{"compound": "amorphous oxide with a metal composition of In:Ga:Zn = 5:1:6", "system": "O atom (neighbours Ga at 1.88 Å (which has 4 O), Zn at 2.00 Å (4 O), Zn at 2.01 Å (4 O), Zn at 2.18 Å (4 O)), defect-free, quenched sample 1, 1 eV broadening, energy scale calibrated to ZnO's measured peak", "method": "LAK with a full core hole on r²SCAN geometries", "remark": "such values missed their lab check; a learned potential made the glass", "leading-edge position of the O K-edge XAS at σ_abs = 0.25 Mb [eV]": 532.56, "centroid energy of the O K-edge absorption spectrum between 528 and 548 eV [eV]": 538.50, "location of the 1st of 3 maxima in the O K-edge absorption cross-section [eV]": 534.5, "hν at the 2nd of 3 O K-edge absorption maxima [eV]": 536.9, "position of the 3rd of 3 oxygen K-edge X-ray absorption peaks [eV]": 546.8}
{"compound": "amorphous oxide with a metal composition of In:Ga:Zn = 2:1:2", "system": "O atom (of a hydroxyl; neighbours In at 2.08 Å (which has 4 O), In at 2.15 Å (6 O); H at 0.985 Å; 0.98 Å from the defect) at interstitial H (charge +1; as a hydroxyl; nearest metals Ga at 2.4 Å, In at 2.4 Å, In at 2.7 Å, Zn at 2.8 Å and Zn at 3.0 Å), 1 eV broadening, energy scale calibrated to ZnO's measured peak", "method": "LAK with a full core hole on r²SCAN geometries", "remark": "such values missed their lab check; a learned potential made the glass", "leading-edge position of the O K-edge XAS at σ_abs = 0.25 Mb [eV]": 532.97, "centroid energy of the O K-edge absorption spectrum between 528 and 548 eV [eV]": 539.25, "location of the 1st of 3 maxima in the O K-edge absorption cross-section [eV]": 535.0, "hν at the 2nd of 3 O K-edge absorption maxima [eV]": 538.9, "position of the 3rd of 3 oxygen K-edge X-ray absorption peaks [eV]": 546.3}
{"compound": "amorphous form of InGaZnO4", "system": "O atom (of a hydroxyl; neighbours Ga at 2.11 Å (which has 5 O), Zn at 2.11 Å (6 O), In at 2.19 Å (5 O); H at 0.969 Å; 0.97 Å from the defect) at interstitial H (charge +1; as a hydroxyl; nearest metals Ga at 2.6 Å, In at 2.6 Å, Zn at 2.6 Å, Zn at 2.9 Å and Ga at 3.2 Å), 1 eV broadening, energy scale calibrated to ZnO's measured peak", "method": "LAK with a full core hole on r²SCAN geometries", "remark": "such values missed their lab check; a learned potential made the glass; includes a lasting rearrangement of the glass", "leading-edge position of the O K-edge XAS at σ_abs = 0.25 Mb [eV]": 533.73, "centroid energy of the O K-edge absorption spectrum between 528 and 548 eV [eV]": 539.47, "location of the 1st of 2 maxima in the O K-edge absorption cross-section [eV]": 535.7, "hν at the 2nd of 2 O K-edge absorption maxima [eV]": 542.0}
{"compound": "amorphous oxide with a metal composition of In:Ga:Zn = 3:1:2", "system": "O atom (neighbours Zn at 2.01 Å (which has 4 O), In at 2.14 Å (5 O), In at 2.21 Å (6 O), In at 2.23 Å (5 O)), defect-free, quenched sample 4, 1 eV broadening, energy scale calibrated to ZnO's measured peak", "method": "LAK with a full core hole on r²SCAN geometries", "remark": "such values missed their lab check; a learned potential made the glass", "leading-edge position of the O K-edge XAS at σ_abs = 0.25 Mb [eV]": 531.35, "centroid energy of the O K-edge absorption spectrum between 528 and 548 eV [eV]": 538.14, "location of the 1st of 3 maxima in the O K-edge absorption cross-section [eV]": 532.6, "hν at the 2nd of 3 O K-edge absorption maxima [eV]": 536.3, "position of the 3rd of 3 oxygen K-edge X-ray absorption peaks [eV]": 540.1}
{"compound": "amorphous oxide with a metal composition of In:Ga:Zn = 2:1:1", "system": "O atom (neighbours Zn at 1.96 Å (which has 4 O), In at 2.10 Å (6 O), In at 2.12 Å (5 O), In at 2.30 Å (6 O)), defect-free, quenched sample 4, 1 eV broadening, energy scale calibrated to ZnO's measured peak", "method": "r²SCAN with a full core hole", "remark": "such values missed their lab check; a learned potential made the glass", "leading-edge position of the O K-edge XAS at σ_abs = 0.25 Mb [eV]": 531.87, "centroid energy of the O K-edge absorption spectrum between 528 and 548 eV [eV]": 538.59, "location of the 1st of 2 maxima in the O K-edge absorption cross-section [eV]": 533.4, "hν at the 2nd of 2 O K-edge absorption maxima [eV]": 537.6}
{"compound": "amorphous In-Ga mixed oxide with a molar In-to-Ga ratio of 3:1", "system": "O atom (neighbours In at 2.14 Å (which has 5 O), In at 2.18 Å (6 O), In at 2.29 Å (4 O), In at 2.34 Å (6 O); 2.76 Å from the defect) at an O vacancy (charge 0; the missing O was bonded to 3 In; nearest metals In at 1.7 Å, In at 2.0 Å, In at 2.1 Å, In at 3.7 Å and In at 3.7 Å), 1 eV broadening, energy scale calibrated to ZnO's measured peak", "method": "r²SCAN with half a core hole", "remark": "such values missed their lab check; a learned potential made the glass; the structure isn't a minimum in HSE06; it may ionize in a larger cell", "leading-edge position of the O K-edge XAS at σ_abs = 0.25 Mb [eV]": 530.92, "centroid energy of the O K-edge absorption spectrum between 528 and 548 eV [eV]": 537.65, "location of the 1st of 3 maxima in the O K-edge absorption cross-section [eV]": 533.4, "hν at the 2nd of 3 O K-edge absorption maxima [eV]": 535.1, "position of the 3rd of 3 oxygen K-edge X-ray absorption peaks [eV]": 536.9}
{"compound": "amorphous In-Zn mixed oxide with a molar In-to-Zn ratio of 1:1", "system": "O atom (neighbours Zn at 1.96 Å (which has 4 O), In at 2.12 Å (5 O), In at 2.13 Å (5 O), In at 2.23 Å (5 O); 3.53 Å from the defect) at an O vacancy (charge +2; the missing O was bonded to 4 In; nearest metals In at 1.8 Å, In at 2.3 Å, In at 2.7 Å, In at 2.7 Å and In at 3.4 Å), 1 eV broadening, energy scale calibrated to ZnO's measured peak", "method": "r²SCAN with half a core hole", "remark": "such values missed their lab check; a learned potential made the glass; the structure isn't a minimum in HSE06; includes a lasting rearrangement of the glass", "leading-edge position of the O K-edge XAS at σ_abs = 0.25 Mb [eV]": 531.80, "centroid energy of the O K-edge absorption spectrum between 528 and 548 eV [eV]": 538.64, "location of the 1st of 2 maxima in the O K-edge absorption cross-section [eV]": 533.6, "hν at the 2nd of 2 O K-edge absorption maxima [eV]": 538.5}
{"compound": "amorphous In-Ga-Zn oxide (In:Ga:Zn = 5:1:3)", "system": "O atom (neighbours Ga at 1.97 Å (which has 6 O), In at 2.10 Å (6 O), In at 2.11 Å (6 O), In at 2.40 Å (5 O)), defect-free, quenched sample 4, 1 eV broadening, energy scale calibrated to ZnO's measured peak", "method": "r²SCAN with a full core hole", "remark": "such values missed their lab check; a learned potential made the glass", "leading-edge position of the O K-edge XAS at σ_abs = 0.25 Mb [eV]": 531.96, "centroid energy of the O K-edge absorption spectrum between 528 and 548 eV [eV]": 538.59, "location of the 1st of 2 maxima in the O K-edge absorption cross-section [eV]": 534.2, "hν at the 2nd of 2 O K-edge absorption maxima [eV]": 538.8}
{"compound": "amorphous Ga2O3", "system": "O atom (neighbours Ga at 1.82 Å (which has 4 O), Ga at 1.98 Å (5 O), Ga at 2.00 Å (5 O)), defect-free, quenched sample 4, 1 eV broadening, energy scale calibrated to ZnO's measured peak", "method": "r²SCAN with a full core hole", "remark": "such values missed their lab check; a learned potential made the glass", "leading-edge position of the O K-edge XAS at σ_abs = 0.25 Mb [eV]": 532.26, "centroid energy of the O K-edge absorption spectrum between 528 and 548 eV [eV]": 539.03, "location of the 1st of 4 maxima in the O K-edge absorption cross-section [eV]": 533.7, "hν at the 2nd of 4 O K-edge absorption maxima [eV]": 537.0, "position of the 3rd of 4 oxygen K-edge X-ray absorption peaks [eV]": 540.9, "O K-edge XANES peak energy (peak 4 of 4) [eV]": 546.4}
{"compound": "amorphous oxide with a metal composition of In:Ga:Zn = 10:1:1", "system": "O atom (neighbours Ga at 1.86 Å (which has 4 O), In at 2.06 Å (5 O), In at 2.17 Å (3 O); 3.22 Å from the defect) at an O vacancy (charge 0; the missing O was bonded to 3 In; nearest metals In at 1.4 Å, In at 2.1 Å, In at 2.2 Å, In at 3.2 Å and In at 3.6 Å), 1 eV broadening, energy scale calibrated to ZnO's measured peak", "method": "r²SCAN with half a core hole", "remark": "such values missed their lab check; a learned potential made the glass", "leading-edge position of the O K-edge XAS at σ_abs = 0.25 Mb [eV]": 531.28, "centroid energy of the O K-edge absorption spectrum between 528 and 548 eV [eV]": 538.34, "location of the 1st of 4 maxima in the O K-edge absorption cross-section [eV]": 535.1, "hν at the 2nd of 4 O K-edge absorption maxima [eV]": 537.6, "position of the 3rd of 4 oxygen K-edge X-ray absorption peaks [eV]": 539.1, "O K-edge XANES peak energy (peak 4 of 4) [eV]": 540.4}